Calculated properties

Within PBEsol on HSE06 geometries, an As_Hf center in m-hafnium(IV) oxide (charge -2, spin 1/2, about C1 symmetry, nucleus: Hf with 7 O at 1.96 to 2.27 Å, 3.29 Å from the atom with the most spin) (remark: this charge is never the stable one) is found to have a net spin on the atom (in its Voronoi cell) of 0.005 electrons. A V_Sn-V_O pair in rutile tin(IV) oxide [P4₂/mnm, no. 136] (charge -1, spin 1/2, about C1 symmetry, nucleus: Sn with 6 O at 2.06 to 2.09 Å, 3.58 Å from the atom with the most spin) was studied in DD-PBE0 on HSE06 geometries, where its net spin on the atom (in its Voronoi cell) equals -0.001 electrons. Within HSE06 hybrid DFT, a Cu_Hf center in hafnium zirconate (HfZrO₄) [Pc, no. 7] (polar orthorhombic phase, Hf and Zr in alternate (001) planes, charge -1, spin 1, about C1 symmetry, nucleus: Zr with 7 O at 2.04 to 2.28 Å, 3.5 Å from the atom with the most spin) is found to have a net spin on the atom (in its Voronoi cell) of 0.004 electrons, a net s spin on the atom (in its PAW sphere) of 0.001 electrons, a net p spin on the atom (in its PAW sphere) of 0.001 electrons and a net d spin on the atom (in its PAW sphere) of 0.001 electrons. Within PBEsol on HSE06 geometries, interstitial Ta in beta-Si3N4 [P63/m] (charge 0, spin 1/2, about S6 symmetry, nucleus: Si with 4 N at 1.73 to 1.75 Å, 3.48 Å from the atom with the most spin, mean of 6 alike) is found to have a net spin on the atom (in its Voronoi cell) of 0.003 electrons. Within PBEsol on HSE06 geometries, a Hᵢ-V_C pair in 3C-carborundum (3C polytype, charge 0, spin 1/2, about C2v symmetry, nucleus: Si with 3 C at 1.88 to 1.97 Å, 3.18 Å from the atom with the most spin, mean of 2 alike) (remark: another electronic state than HSE06's) is found to have a net spin on the atom (in its Voronoi cell) of 0.016 electrons. Within r²SCAN on HSE06 geometries, a Siᵢ-B_Si pair in elemental silicon-I (charge 0, spin 1/2, about Cs symmetry, nucleus: Si with 1 B at 2.02 Å and 3 Si at 2.35 to 2.38 Å, 2.02 Å from the atom with the most spin) (remark: this charge is never the stable one) is found to have a net spin on the atom (in its Voronoi cell) of 0.008 electrons. A Fᵢ center in alpha-quartz silicon(IV) oxide (charge 0, spin 1/2, about C1 symmetry, nucleus: Si with 4 O at 1.61 to 1.62 Å, 6.52 Å from the atom with the most spin) was studied in HSE06 hybrid DFT, where its net spin on the atom (in its Voronoi cell) equals 0.000 electrons. Within r²SCAN on HSE06 geometries, a Cu_Al center in alpha-aluminum(III) oxide [R3̄c, no. 167] (charge +1, spin 1/2, about C1 symmetry, nucleus: Cu with 6 O at 1.86 to 1.99 Å, part of the defect and with the most spin) is found to have a net spin on the atom (in its Voronoi cell) of 0.483 electrons.